Formula	Case	Functional	Remark	Adsorption energy for molecular (undissociated) adsorption, negative if favorable [eV]
amorphous SiO2 with 4.1×10¹⁴ OH/cm²	tetrakis(dimethylamido)hafnium adsorbed on a full inhibitor layer of (3-aminopropyl)triethoxysilane (bound by APTES + H* → SiC7H18NO2* + C2H6O; 1.4 per nm²), supercell area of 1.45 nm²	HSE06-D3(BJ)//r²SCAN+rVV10	not checked against measurements; one patch of a glass that a learned potential made; the slab has a lower form	-0.72